Task: estimate the r2SCAN result for a (110)-oriented Ti4Co7Si4 surface [P-43m].
Answer: surface formation energy 2.35 J/m^2

Task: estimate the r2SCAN result for a (100)-oriented Si2ON2 surface [Imm2].
Answer: surface formation energy 1.89 J/m^2

Q: What does r2SCAN give for a (231)-oriented RhPt4 surface [I4/m]?
A: The surface formation energy is 1.98 J/m^2.

Task: estimate the r2SCAN result for a (403)-oriented Ga2Nb3O8 surface [Cm].
Answer: surface formation energy 0.79 J/m^2

Q: What does PBEsol give for the (100) surface of Nb5O4 [I4/m]?
A: The surface formation energy is 0.99 J/m^2.

Q: What does r2SCAN give for the (100) surface of ZnPdSe2 [P42/mmc]?
A: The surface formation energy is 0.53 J/m^2.

Task: estimate the PBEsol result for a (11-20)-oriented BaScGa surface [P-62m].
Answer: surface formation energy 0.68 J/m^2

Task: estimate the r2SCAN result for a (100)-oriented MgMnO3 surface [C2/m].
Answer: surface formation energy 0.93 J/m^2